Computed values

the gas-phase ion-pair formation e⁻ + Mo(NCMe)2 → Mo(NCMe)⁻ + MeCN⁺ + e⁻ (NCMe: acetonitrile) was studied in B2GP-PLYP-D3(BJ)//ωB97X-D3(BJ) (remark: not checked against measurements; a ground state's spin is unsure), where its thermochemical threshold E_th(0 K) equals 13.42 eV. Within CCSD(T)//ωB97X-D3(BJ), the gas-phase dissociative ionization e⁻ + SiF(NMe2)2 → SiF(NMe2) + NMe2⁺ (rearranged) + 2 e⁻ (remark: not checked against measurements) is found to have a thermochemical threshold E_th(0 K) of 7.63 eV.